{"formula": "indium zinc oxide (amorphous, 2 In per 1 Zn)", "case": "O atom (bonded to 3 In at 2.04 to 2.09 Å) (the lower in coupling of 2 such), quenched sample no. 3, free of defects", "xc": "HSE06 on r2SCAN geometries", "remark": "such values missed their lab check; a learned potential made the glass", "quadrupole coupling C_Q of ¹⁷O [MHz]": 5.34}
{"formula": "diamond cubic silicon", "case": "platinum–sulfur complex (Pt(Si)–S(Si)), charge -1, spin 1/2, about Cs symmetry, nucleus: Si with 1 Pt at 2.35 Å and 3 Si at 2.35 to 2.37 Å, 2.35 Å from the atom with the most spin, mean of 2 alike", "xc": "HSE06", "remark": "this charge is never the stable one; the isotropic part lacks core polarization", "principal ²⁹Si hyperfine value (smallest in size) [MHz]": -117, "principal ²⁹Si hyperfine value (middle in size) [MHz]": -120, "principal ²⁹Si hyperfine value (largest in size) [MHz]": -161}
{"formula": "Ge(111), with one H on each top Ge atom", "case": "etch step (*Ge)GeF3 + HF(g) + HF(g) → *GeH + GeF4(g) + HF(g) (HF breaking the last Ge-Ge back bond, with a second HF as the proton's relay; once the site has reacted with 2 HF), 1.25 nm² cell", "xc": "HSE06-D3(BJ)//r2SCAN+rVV10", "remark": "not checked against measurements; may include the relief of strain in an etched pit; other bonds change too", "reaction energy (from the separated reactants to the adsorbed products, before desorption) [eV]": 0.91}
{"formula": "Sr- and W-codoped o-Hf0.5Zr0.5O2 (Pca2₁), Sr at 6.25% and W at 6.25% of the cation sublattice", "case": "zero external stress, random alloy modelled by one Hf14Zr14Sr2W2O64 SQS", "xc": "PBEsol", "mean static permittivity (at fixed strain)": 27.0, "static permittivity along the long axis a (at fixed strain)": 23.1, "static permittivity along b (at fixed strain)": 30.3, "static permittivity along the polar axis c (at fixed strain)": 27.7}
{"formula": "polar o-Hf0.5Zr0.5O2 with 6.25% of the cations replaced by Sn", "case": "(111) film, εxx = εyy = -2%, single SQS cell (Hf15Zr15Sn2O64)", "xc": "r²SCAN", "remark": "not checked against measurements", "lattice constant a [Å]": 5.223, "lattice constant b [Å]": 5.011, "lattice constant c [Å]": 5.046}
{"formula": "gallium zinc oxide (amorphous, 5 Ga per 1 Zn)", "case": "O atom (bonded to 3 Ga at 1.78 to 2.09 Å), quenched sample no. 7, free of defects", "xc": "r²SCAN", "remark": "such values missed their lab check; a learned potential made the glass", "quadrupole coupling C_Q of ¹⁷O [MHz]": 5.29, "field-gradient asymmetry η": 0.59}
{"formula": "beta-Si3N4", "sg": "P63/m", "case": "C on Si's site next to Ge on Si's site, net spin 1 μB at charge +1 and 0 μB at charge 0, in a metastable form at charge 0", "xc": "DD-r2SCAN", "remark": "one vibration describes it poorly; from an extrapolated curve; such values missed their lab check", "Huang Rhys factor (charge +1, from the geometry of charge 0)": 34}
{"formula": "single layer of WS2", "case": "one impact of a neutral 25 eV H atom, 0 K slab, normal-incidence trajectory whose line lies 0.49 Å from S at the top and 1.42 Å from W 1.6 Å under the top", "xc": "r2SCAN molecular dynamics", "remark": "not checked against measurements; the pseudopotentials make the closest collision's repulsion too low; a longer run might end differently; one trajectory, not a mean", "number of the slab's bonds left broken": 0.00}
{"formula": "interstitial oxygen near the interface between amorphous Al2O3 and monolayer MoS2", "case": "0.2 Å into the monolayer MoS2 from interface 1, bonded to 1 S at charge 0, bonded to 1 Al + 1 S at charge -2", "xc": "HSE06+D3(BJ)", "remark": "one site in one model; one charge is only metastable; includes a wider rearrangement of the stack; the defect moves or rebonds away from this site; not converged with the cell's size; this method missed its lab check; includes rebonding", "vertical level above valence band of monolayer MoS2 (charge -1 to 0) [eV]": 1.72, "relaxation energy after the vertical transition (charge -1 to 0) [eV]": 0.58, "mass-weighted displacement ΔQ between the charge states (0/-1) [amu^½ Å]": 17.0}
{"formula": "AB-type thermal Ru ALD on Ru(10-15) (A = Ru(EtPh)(chd), B = H2O)", "case": "doses: 10 Pa for 2 s then 100 Pa for 10 s, with 5 s purges, PhEt: ethylbenzene, chd: 1,3-cyclohexadiene", "xc": "a mean-field microkinetic model on optB88-vdW//rev-vdW-DF2 (worse than guessing on published processes)", "remark": "this model missed its lab check; every site acts as a step edge in the model; the precursor already loosens a ligand as it lands; the model has no sink for the precursor's carbon, so any that stays limits growth; unlimited, CVD-like growth from an endless supply of gas; not yet steady", "net Ru growth per cycle (200 °C) [atoms/nm²]": 4.1}
{"formula": "amorphous phase of In-Ga-Zn-O with 5:1:6 cation stoichiometry", "case": "O atom (neighbours In at 2.11 Å (which has 5 O), In at 2.16 Å (5 O), In at 2.19 Å (6 O), Zn at 2.19 Å (5 O)), pristine, quenched model 5, 1 eV broadening, energies calibrated against the measured ZnO peak", "xc": "LAK with a full core hole on r2SCAN geometries", "remark": "such values missed their lab check; a learned potential made the glass", "onset of the O K-edge absorption (where the cross-section reaches 0.25 Mb) [eV]": 531.75, "centroid of the O K-edge absorption (over 528 to 548 eV) [eV]": 538.20, "peak energy of the O K-edge absorption (1st of 2 peaks) [eV]": 533.7, "peak energy of the O K-edge absorption (2nd of 2 peaks) [eV]": 537.5}
{"formula": "a-InGaZnO4 terminated by OH at an areal density of 6.9 nm⁻²", "case": "band of the Si-O stretch of O bonded to Ga and Si (mixed with the Ga-O stretch of O bonded to Ga and Si; 2 modes per cell) at the reacting site after the step O-H* + O-SiMe2(NMe2)* → (O)2SiMe2* + HNMe2 (earlier: SiMe2(NMe2)2 binds at O-H and loses NMe2 as HNMe2), cell area 1.2 nm²", "xc": "PBEsol", "remark": "such values missed their lab check in r2SCAN+rVV10; one small patch, and a learned potential made the glass; the product may have lower forms", "harmonic wavenumber (intensity-weighted mean) [cm-1]": 927}
{"formula": "a single Sn adatom on bare RuAl(110)", "xc": "RPBE", "remark": "the same calculation in r2SCAN+rVV10 missed its lab check on barriers", "hopping diffusion barrier in the easiest direction [eV]": 0.636}
{"formula": "pristine (-111) facet of m-HfO2", "case": "one impact of a neutral 25 eV Kr atom, normal impact, in-plane distance from the aim point 0.80 Å for O (depth 1.2 Å) and 1.59 Å for Hf (depth 1.2 Å), sample at 0 K, depths referenced to the topmost host atom, negative outward", "xc": "r2SCAN molecular dynamics", "remark": "one trajectory, not a mean", "kinetic energy of the projectile (at 48.9 fs) [eV]": 5.71, "kinetic energy of the projectile (at 69.3 fs) [eV]": 2.95, "kinetic energy of the projectile (at 138.4 fs) [eV]": 2.57, "kinetic energy of the projectile (at 186.4 fs) [eV]": 3.18, "kinetic energy of the projectile (at 234.4 fs) [eV]": 3.47, "kinetic energy of the projectile (at 280.3 fs) [eV]": 3.48}
{"formula": "gas-phase formation of ReHF5 and SiF(CH3)3 from ReF6 and SiH(CH3)3 via ligand exchange", "xc": "r2SCAN-D4//ωB97X-D3(BJ)", "remark": "not checked against measurements; strong spin-orbit coupling is left out", "reaction enthalpy at 298 K [kJ/mol]": -52.1}
{"formula": "the aqueous equilibrium [Bi(H2O)8]³⁺ + Br⁻ ⇌ [BiBr(H2O)7]²⁺ + H2O", "xc": "ωB97M-V/C-PCM//B3LYP-D4 with no outer waters", "remark": "the same calculation in ωB97M-V/SMD missed its lab check", "log10 of the binding constant at 25 °C": 11.9}
{"formula": "bulk AlAs (F-43m) in which 3.12% of the aluminum sites are occupied by beryllium (impurity density 6.8×10²⁰ cm⁻³)", "case": "periodically doped with neutral impurities, r2SCAN cell parameters from before doping, excluding SOC", "xc": "r²SCAN", "remark": "not checked against measurements", "Fermi level below the valence band edge (undoped host with as many holes in rigid bands) [eV]": 0.144, "density of states at the Fermi level (undoped host with as many holes in rigid bands) [per eV per cm³]": 7e+21}
{"formula": "trimolybdenum silicide", "sg": "#223", "case": "vacancy-assisted lanthanum migration, occupying the Mo lattice site, associated with a missing Mo atom", "xc": "r²SCAN", "remark": "not checked against measurements", "solute-vacancy binding energy (positive if they attract) [eV]": 3.15}
{"formula": "the aqueous cleavage of the Ge-O bond of Ge(GeH3)(OH)2-OGeH3 (a cluster model of germanium's native oxide) by HF", "case": "3 further explicit waters, etchant at 1 mol/L, associative path", "xc": "ωB97M-V/C-PCM//B3LYP-D4", "remark": "this method missed its lab check", "Gibbs energy of the product complex relative to the separated reactants (25 °C) [kJ/mol]": 9.8}
{"formula": "decomposition of chemisorbed or physisorbed HfH(NH)F to surface-bound Hf(NH)F and H on Hf/N-terminated HfN(100)", "xc": "r2SCAN+rVV10//rev-vdW-DF2", "remark": "the same calculation in rev-vdW-DF2 missed its lab check", "activation barrier from the adsorbed reactant [eV]": 0.76}
{"formula": "iodine-doped c-ZnS (F-43m) (I on 6.25% of S sites, 1.6×10²¹ I atoms per cm³)", "case": "periodically doped with neutral impurities, r2SCAN cell parameters from before doping, excluding SOC", "xc": "TASK on r2SCAN geometries", "remark": "not checked against measurements", "shift of the valence band edge on doping (aligned at the host's cores) [eV]": -0.014, "spectral weight kept by the valence band edge [%]": 95, "share of the valence band edge on I [%]": 4.9}
{"formula": "an O vacancy near the interface of SiO2 on Si(001) (model 3)", "case": "5.7 Å into the amorphous SiO2 from interface 1, total charge 0, reaction: Si-Si + a free H atom → Si• + H-Si, or a bridge of H", "xc": "HSE06", "remark": "one path at one site in one model; not checked against measurements", "forward barrier [eV]": 0.04, "reverse barrier [eV]": 1.86, "reaction energy (final less initial state) [eV]": -1.82}
{"formula": "interstitially incorporated Mg in amorphous W4N", "case": "atom relaxed after insertion at the largest voids, unweighted mean over sites", "xc": "r²SCAN", "remark": "not checked against measurements; a learned potential made the glass; the glass settled further at some sites", "solution energy (against bulk Mg) [eV]": 1.30}
{"formula": "amorphous In-Zn oxide (In:Zn = 1:1)", "case": "O atom (bonded to 1 In and 2 Zn; 2.76 Å from the defect) at interstitial H (charge +1; as a hydroxyl; nearest metals Zn at 2.3 Å, Zn at 2.3 Å, Zn at 2.6 Å, Zn at 2.9 Å and In at 3.0 Å)", "xc": "LAK on r2SCAN geometries", "remark": "such values missed their lab check; a learned potential made the glass", "quadrupole coupling C_Q of ¹⁷O [MHz]": 4.55}